Simulation summary

According to MACE-MPA-0 (machine-learned potential), a neutral missing Sc atom (VSc) (3-fold site) in Sc3P2Bi in P63/mmc (36-atom cell, μi = μi(pure element)) has a ΔEf of 3.30 eV. At the rev-vdW-DF2 level, a neutral missing Sc atom (VSc) (next to 2 C and 4 N) in Sc5CN4 in I4/m (30-atom cell, μi = μi(pure element)) (remark: doubtful: it includes the strain energy of another functional's geometry) shows a ΔEf of 8.76 eV. According to DFT (PBEsol), a neutral Mg interstitial in MgZn3Se3Te in P3m1 (32-atom cell, from the pure elements) has a ΔEf of 0.80 eV. At the SevenNet-0+D3(BJ) (machine-learned potential) level, a neutral missing Cs atom (VCs) (14-fold site) in Cs-Cu-Bi compound Cs5CuBi2 in R-3m (32-atom cell, μi = μi(pure element)) shows a ΔEf of 0.18 eV. At the r2SCAN meta-GGA level, a neutral missing As atom (VAs) (site 1 of 3) in Ga5AlP3As3 in P3m1 (36-atom cell, μi = μi(pure element)) (remark: doubtful) shows a ΔEf of 3.71 eV. At the r²SCAN+D4 level, a neutral interstitial O atom (O_{i}) in RbLiSiF6 in P312 (27-atom cell, μi = μi(pure element)) shows a ΔEf of 2.61 eV. At the DFT (PBEsol) level, a neutral Mg-on-Ga antisite in SrMgGaGe2 in I-4m2 (25-atom cell, from the pure elements) shows a ΔEf of -0.15 eV. According to rev-vdW-DF2, a neutral missing Ru atom (VRu) in La-Y-Ru compound LaYRu4 in F-43m (24-atom cell, μi = μi(pure element)) (remark: doubtful: it includes the strain energy of another functional's geometry) has a ΔEf of 1.31 eV. According to vdW-DF3-opt1, a neutral missing In atom (VIn) (site 2 of 4) in In2AlPSb2 in P3m1 (48-atom cell, μi = μi(pure element)) (remark: doubtful: it includes the strain energy of another functional's geometry) has a ΔEf of 2.15 eV. According to HSE06 hybrid DFT, a neutral Ti-on-Zr antisite in CrTi2ZrN4 in P4/mmm (32-atom cell, from the pure elements) (remark: doubtful: it includes the strain energy of another functional's geometry) has a ΔEf of -0.35 eV. According to AM05, a neutral interstitial F atom (F_{i}) in Al6P2As3Sb in Pmm2 (24-atom cell, μi = μi(pure element)) (remark: doubtful: it includes the strain energy of another functional's geometry) has a ΔEf of -2.83 eV. At the r2SCAN meta-GGA level, a neutral missing Pt atom (VPt) in Rh-Pt-Ga compound Rh6PtGa in C2/m (32-atom cell, μi = μi(pure element)) shows a ΔEf of 1.66 eV. At the DFT (PBEsol) level, a neutral Nb vacancy (next to 4 Nb and 4 Ti) in TiNb3 in Fm-3m (32-atom cell, Ti-rich) (remark: doubtful) shows a ΔEf of 2.37 eV. According to r2SCAN meta-GGA, a neutral missing Ga atom (VGa) (8-fold site) in Mg-La-Ga compound Mg4LaGa3 in P4/mmm (32-atom cell, μi = μi(pure element)) (remark: doubtful) has a ΔEf of 1.44 eV. At the r²SCAN+D3(BJ) level, a neutral O interstitial in Sc5Al3N8 in P4mm (32-atom cell, from the pure elements) shows a ΔEf of -0.18 eV. According to PET-MAD-S 1.6 (machine-learned potential), a neutral Ta-on-Se antisite (next to 1 Sn and 2 Ta) in HfTa2SnSe8 in P2/m (36-atom cell, from the pure elements) (remark: doubtful: it includes the strain energy of another functional's geometry) has a ΔEf of 2.65 eV. According to DFT (PBEsol), a neutral Si vacancy (10-fold site) in ZrTiGeSi3 in C2221 (36-atom cell, from the pure elements) has a ΔEf of 2.10 eV. According to DFT (PBEsol), a neutral Pd vacancy (next to 5 Ga, 2 Ge and 6 Pd) in Pd4Ga3Ge in R3 (32-atom cell, from the pure elements) has a ΔEf of 1.59 eV. At the BLYP level, a neutral Ti vacancy (site 1 of 2) in Ti4SnBiN2 in P-6m2 (32-atom cell, from the pure elements) (remark: doubtful: it includes the strain energy of another functional's geometry) shows a ΔEf of 1.00 eV. At the vdW-DF2 level, a neutral H interstitial in CaPtPb2O6 in Cmmm (30-atom cell, from the pure elements) (remark: doubtful: it includes the strain energy of another functional's geometry) shows a ΔEf of 0.08 eV. According to r²SCAN+D3(BJ), the neutral O self-interstitial (O_{i}) in Ba3Ti2SnO9 (barium titanium tin oxide) in Cmm2 (30-atom cell, μi = μi(pure element)) has a ΔEf of 1.74 eV. According to DFT-LDA, a neutral missing Te atom (VTe) (next to 2 Pb and 4 Sn) in PbSnSTe in P-1 (32-atom cell, μi = μi(pure element)) (remark: doubtful: it includes the strain energy of another functional's geometry) has a ΔEf of 2.13 eV. At the MACE-MPA-0 (machine-learned potential) level, a neutral missing Y atom (VY) in YFeB (yttrium iron boride) in P4/nmm (24-atom cell, μi = μi(pure element)) shows a ΔEf of 2.73 eV. At the HSE06 hybrid DFT level, a neutral S-on-Se antisite (site 3 of 4) in Pb8SSe7 in Pmmm (32-atom cell, from the pure elements) (remark: doubtful: it includes the strain energy of another functional's geometry) shows a ΔEf of 0.15 eV.